First-principles data

Task: estimate the r2SCAN meta-GGA result for the (110) surface of Ti4NbIn3 (P4/mmm).
Answer: surface energy per unit area 1.8 J/m^2

Task: estimate the r2SCAN meta-GGA result for the (110) NiZn4 surface (I4/m) (no spin).
Answer: electron work function 3.8 eV

Task: estimate the HSE06 hybrid DFT result for orthorhombic tritantalum pentanitride.
Answer: calculated minimum direct band gap 2.48 eV and calculated E_g (with SOC) 2.27 eV

Q: What does r2SCAN meta-GGA give for the (101) Ag16BiGa7B8S32 surface (I-4)?
A: The surface energy per unit area is 0.4 J/m^2.